First-principles data

1. KNa₂PO₄ [I4̄2m], in the KNa₂AsO₄ lattice: PBEsol+D3(BJ) theoretical smallest direct gap 4.386 eV
2. Ba₂LuO₃F [P4/nmm]: DSH theoretical smallest direct gap 6.634 eV
3. ordered Sr₀.₅Ca₀.₅HfO₃ [Imm2]: r2SCAN+D3(BJ)-ATM theoretical smallest direct gap 4.704 eV
4. ordered Cs₀.₅Rb₀.₅LiHgS₂ [Cmm2]: GW (G₀W₀@PBEsol) theoretical smallest direct gap 4.041 eV
5. LiInO2 [R3m]: r2SCAN0 theoretical smallest direct gap 4.823 eV
6. tin dioxide (SnO₂) [I4̄]: evGW@r2SCAN theoretical smallest direct gap 5.773 eV; vs experimental value: SnO2 (rutile, P42/mnm): band gap 3.7 eV (0 K)
7. TlO₃Cl [R3m]: B3PW91 theoretical smallest direct gap 6.083 eV
8. LaFI₂ [P6₃/mmc]: HSE06+D3 theoretical smallest direct gap 3.775 eV
9. titanium orthosilicate (TiSiO₄) [I4̄]: HSE06 hybrid DFT theoretical smallest direct gap 6.187 eV
10. zinc-blende cadmium telluride [F4̄3m], [110], [001] shear strain component = +2.25%: WC theoretical smallest direct gap 0.467 eV; vs experimental value: unstrained CdTe (F-43m): band gap 1.44 eV (298 K)
11. Ag₂TeBr₆ [R3̄], in the Ag₂TeCl₆ lattice: HSE06+D3(BJ) theoretical smallest direct gap 2.710 eV
12. Cu2CdGeSe3Te [Cm]: HSEsol theoretical smallest direct gap 0.819 eV
13. Ca₂CdZn₂Te₅ [I4̄m2]: HSE06 hybrid DFT theoretical smallest direct gap 2.082 eV, hole mass (harmonic mean over directions) 0.534 m_e, shear modulus (Hill average) 5.87 GPa, Young's modulus (Hill average) 16.69 GPa, elastic constant C11 55.21 GPa, elastic constant C12 17.34 GPa
14. ScAgSSe [Cm], ε_biax = -1% in the (010) plane: PBE0 theoretical smallest direct gap 3.105 eV
15. zinc-blende beryllium oxide: r2SCAN0 theoretical smallest direct gap 10.81 eV; vs experimental value: BeO (wurtzite, P63mc): band gap 10.5 eV (approximate value)
16. ScInSb₂S₆ [R3m], (0001) biaxial strain, ε∥ = +3%, ε⊥ = 0: GW (G₀W₀@PBEsol) theoretical smallest direct gap 1.172 eV
17. ordered Zn₀.₂Cd₀.₈S₀.₂Se₀.₈ [Imm2]: LDA+U theoretical smallest direct gap 0.460 eV
18. Cd3Zn2STe4 [Cm], -1.2% biaxial strain in the (010) plane: HSE06 hybrid DFT theoretical smallest direct gap 1.729 eV, energy relative to the unstrained cell 2.268 meV/atom, mean in-plane stress, positive in tension -0.996 GPa
19. CaLaAsTe [R3m]: MVS theoretical smallest direct gap 1.906 eV
20. Be₂Zn₃S₄Se [I4̄m2]: vdW-DF2 theoretical smallest direct gap 2.231 eV
21. KGaPo2 [I4/mcm]: HSE06 hybrid DFT theoretical smallest direct gap 1.228 eV
22. Ga₂Sc₂BN₅ [Imm2], in the Ga₂Al₂BN₅ lattice: DD-RSH-CAM theoretical smallest direct gap 3.876 eV
23. rhombohedral Ba₂BiSbO₆, ε_biax = -1% in the (0001) plane: GLLB-SC theoretical smallest direct gap 4.306 eV
24. MgGa₂HfO₆ [R3]: HSE06 hybrid DFT theoretical smallest direct gap 5.475 eV